{"formula": "2H-MoSe2 (P63/mmc) with Nb on 4.17% of the Mo sites (6.7×10²⁰ cm⁻³)", "case": "bulk layered crystal, periodic array of neutral dopants, at the undoped r2SCAN+rVV10 lattice, no spin-orbit coupling", "xc": "LAK on r2SCAN+rVV10 geometries", "remark": "the same calculation in HSE06 missed its lab check", "theoretical change in Eg with doping (host-like valence edge to host-like conduction edge) [eV]": -0.037}
{"formula": "F-43m GaAs with [C_As] = 1.4×10²¹ cm⁻³ (6.25% of As sites)", "case": "periodic array of neutral dopants, at the undoped r2SCAN lattice, no spin-orbit coupling", "xc": "LAK on r2SCAN geometries", "remark": "the same calculation in HSE06 missed its lab check", "theoretical change in Eg with doping (host-like valence edge to host-like conduction edge) [eV]": -0.277}
{"formula": "heavily aluminum-doped Si3Ge (P-4m2) with 12.5% germanium-site substitution (1.5×10²¹ cm⁻³)", "case": "ordered alloy, periodic array of neutral dopants, at the undoped r2SCAN lattice, no spin-orbit coupling", "xc": "TASK on r2SCAN geometries", "remark": "the same calculation in HSE06 missed its lab check", "theoretical change in Eg with doping (host-like valence edge to host-like conduction edge) [eV]": -0.053}
{"formula": "Si3Ge (space group P-4m2) in which Te replaces 2.08% of the Si atoms (7.5×10²⁰ cm⁻³)", "case": "ordered alloy, periodic array of neutral dopants, site beside 2 Si and 2 Ge, at the undoped r2SCAN lattice, site symmetry mm2, no spin-orbit coupling", "xc": "LAK on r2SCAN geometries", "remark": "the same calculation in HSE06 missed its lab check; another form is close in energy, and other methods may prefer it", "theoretical change in Eg with doping (host-like valence edge to host-like conduction edge) [eV]": -0.016}
{"formula": "β-phase Ga2O3 (C2/m) at a doping level of 1.6×10²¹ cm⁻³ (W substituting for 4.17% of the Ga atoms)", "case": "periodic array of neutral dopants, site beside 6 O, at the undoped r2SCAN lattice, site symmetry m, no spin-orbit coupling", "xc": "TASK on r2SCAN geometries", "remark": "the same calculation in HSE06 missed its lab check; other states lie between the host-like edges", "theoretical change in Eg with doping (host-like valence edge to host-like conduction edge) [eV]": 0.144}
{"formula": "2H-MoSe2 (P63/mmc) with Nb on 12.5% of the Mo sites (2.0×10²¹ cm⁻³)", "case": "bulk layered crystal, periodic array of neutral dopants, at the undoped r2SCAN+rVV10 lattice, no spin-orbit coupling", "xc": "HSE06 on r2SCAN+rVV10 geometries", "remark": "this method missed its lab check", "theoretical change in Eg with doping (host-like valence edge to host-like conduction edge) [eV]": -0.160}
{"formula": "heavily germanium-doped SnO2 (P42/mnm) with 3.12% tin-site substitution (8.6×10²⁰ cm⁻³)", "case": "periodic array of neutral dopants, at the undoped r2SCAN lattice, no spin-orbit coupling", "xc": "r²SCAN", "remark": "the same calculation in HSE06 missed its lab check", "theoretical change in Eg with doping (host-like valence edge to host-like conduction edge) [eV]": -0.104}